Within PBE, tetragonal Hf2Ta3C5 in I4/mmm is found to have a lattice constant a of 3.213 Å, a lattice constant c of 22.68 Å, a density of 13.62 g/cm³, a mean distance to the nearest neighbour of 2.237 Å and a shortest distance between two atoms of 2.221 Å.

A lead atom occupying a niobium lattice site (Pb_{Nb}) in trigonal TaNb2C3 in P-3m1 (1 out of 8) was studied in PBE, where its lattice constant a equals 3.206 Å, its lattice constant c equals 7.833 Å, its mean distance from the doped site to its 6 nearest neighbours equals 2.363 Å and its change in volume per atom equals 3.476 %.